{"formula": "orthorhombic Sc7Si2Te2", "sg": "Imm2", "case": "Al atom occupying a Si lattice site, 1 out of 6", "xc": "r2SCAN", "DOS within ~0.4 eV of EF [states/eV per atom]": 0.897}